Calculated properties

When the (101) surface of K2SCl4Br2 (space group I4/m) (17.0 Å film) is calculated with DFT-HSE06, the surface energy is 0.1 J/m2.

When a Si_As center in Al4AsN2P (space group P3m1) (1 out of 4) is calculated with DFT-PBEsol, the density of states within about 0.4 eV of the Fermi level is 0.098 states/eV per atom.

When ordered Mg1.5Zn0.5GeO4 (space group R-3m) is calculated with DFT-PBEsol, the bulk modulus is 176 GPa.

When SbSc4SnTe2 (space group P2/m) is calculated with DFT-PBEsol, the bulk modulus is 68 GPa.

We ran DFT-PBEsol on an In_Sn center in Mg7Sn (space group I4/mmm) (1 out of 9) and found that its substitution energy is 0.2 eV.

When the (001) facet of Co8Mn (space group I4/mmm) (3.5-Å-thick slab) is calculated with DFT-r2SCAN, the surface energy is 2.3 J/m2.

We ran DFT-PBEsol on a Te_Cl center (site 1 of 2) in Cl15NiZr6 (space group Im-3m) (1 out of 30) and found that its density of states within about 0.4 eV of the Fermi level is 0.288 states/eV per atom.

We ran DFT-r2SCAN on the (001) facet of AuSbSn4 (space group C2/c) (11.8-Å-thick slab) and found that its work function is 4.2 eV.

We ran MS-B86bl on CuP2Zr (space group P4/nmm) and found that its density of states within about 0.2 eV of the Fermi level is 0.319 states/eV per atom.

When a neutral V_Mg center in In5MgNi (space group P4/mmm) (28-atom cell, μi = μi(pure element)) is calculated with DFT-r2SCAN, the formation energy is 0.0 eV.

We ran r²SCAN+D3(BJ)-ATM on a W_Ga center in β-GaSe (1 out of 16) and found that its net spin moment of the cell is 1 μB and its largest spin moment on one atom is 0.706 μB.

When the (010) facet of CdN2Si (space group Pna21) (13.3-Å-thick slab) is calculated with HISS, the ionization potential is 6.6 eV.

When a Sn_Al center (next to 4 Al and 8 Pt) in Al3CuPt4 (space group C2/m) (1 out of 12) is calculated with BEEF-vdW, the density of states within about 0.4 eV of the Fermi level is 0.324 states/eV per atom.

When BGaIn2P4 (space group Pmm2) is calculated with DFT (LDA) (remark: doubtful: it includes the strain energy of another functional's geometry), the energy of mixing from Ga3BP4 and In3BP4 in the Pmm2 structure is 27.11 meV/atom.

We ran DFT-r2SCAN on Sr3Zn2Sn4 (space group C2/m) and found that its volume is 28 Å³/atom.

We ran DD-r²SCANH on a Te_P center (6-fold site) in KP (space group P212121) (1 out of 16) and found that its computed widest gap near the Fermi level is 1.606 eV, its computed gap between filled and empty levels is 1.606 eV, its net spin moment of the cell is 1 μB and its largest spin moment on one atom is 0.263 μB.

We ran DFT-PBEsol on full-Heusler HfNi2Sn (space group Fm-3m) and found that its formation energy is -0.5 eV/atom.

We ran DFT-HSE06 on the (010) facet of Cd2HgO3 (space group Imm2) (21.7-Å-thick slab) and found that its computed smallest direct gap is 0.658 eV.

We ran DFT-HSE06 on CaRhO3 (space group Cmcm) and found that its magnetic moment is 0.2 μB/atom.

When BGa2N2P (space group Imm2) is calculated with DFT-r2SCAN, the bulk modulus is 180 GPa.

We ran DFT-r2SCAN on the (100) facet of Cu3NiPt2 (space group C2/m) (11.7-Å-thick slab) and found that its mean distance to the nearest neighbour is 2.522 Å, its distance between the film's outermost nuclei is 10.30 Å and its shortest distance between two atoms is 2.486 Å.

We ran HISS on Sb substituting for Sn (site 1 of 8) in AuCuSn2 (space group P3m1) (1 in 24) and found that its density of states within about 0.4 eV of the Fermi level is 0.281 states/eV per atom.

When the (11-20) facet of As2AuLaZn (space group P3m1) (8.6-Å-thick slab) is calculated with DFT-r2SCAN, the ionization potential is 4.0 eV.

When Au6Ca3GeSi5 (space group Fmm2) is calculated with DFT-PBEsol, the density of states within about 0.4 eV of the Fermi level is 0.288 states/eV per atom and the energy of mixing from CaAu2Ge2 and CaAu2Si2 in the I4/mmm structure is -0.075 meV/atom.

When the (100) surface of Mn2Zn5 (space group C2/c) (11.7 Å film) is calculated with DFT-PBEsol (remark: not the ground state), the work function is 4.3 eV.

When the (110) facet of TiW8 (space group I4/mmm) (20.1-Å-thick slab) is calculated with vdW-DF2, the work function is 5.0 eV.

We ran SG4 on the (110) facet of Au2CuSn3 (space group Cmcm) (8.3-Å-thick slab) and found that its work function is 4.3 eV.

We ran r²SCAN+rVV10 on a neutral V_Cu center (4-fold site) in Cu3Mn3Se8 (space group R-3m) (28 atoms/cell) and found that its density of states within about 0.4 eV of the Fermi level is 0.493 states/eV per atom, its spin polarisation near the Fermi level is 36.20 %, its net spin moment of the cell is 17.39 μB and its largest spin moment on one atom is 3.616 μB.

We ran WC on a N_C center in CFe3 (space group R-3c) (1 out of 8) and found that its density of states within about 0.4 eV of the Fermi level is 0.940 states/eV per atom, its spin polarisation near the Fermi level is -30.78 %, its net spin moment of the cell is 40.44 μB and its largest spin moment on one atom is 1.739 μB.

We ran DFT-PBEsol on a Nb_Si center in O4SiZn2-V (space group Imma) (1 out of 4) (remark: doubtful: the moment doesn't fit the electron count, so bands are partly filled on this k-mesh) and found that its net spin moment of the cell is 0.780 μB and its largest spin moment on one atom is 0.513 μB.

When a Fe_Mn center in a sheet of MnS2 (Fe doping level: 14.3%) is calculated with DFT-r2SCAN (remark: doubtful: the moment doesn't fit the electron count, so bands are partly filled on this k-mesh), the net spin moment of the cell is 19.85 μB and the largest spin moment on one atom is 3.088 μB.

When the (110) facet of AgLaYZn (space group P4mm) (10.2-Å-thick slab) is calculated with HISS+SOC, the work function is 3.2 eV.